Calculated properties

Crystal  Symmetry  Case  Functional  Remark  Semilocal EA [eV]  E_vac − E_VBM (semilocal DFT) [eV]  expt.
β-SnS  Cmcm  (010) surface  r2SCAN+rVV10  the crystal distorts in a learned potential  3.87  3.95  SnS (Pnma): electron affinity 3.65 eV (single crystal, 300 K, XPS and IPES), ionisation energy 4.71 eV (single crystal, 300 K, XPS)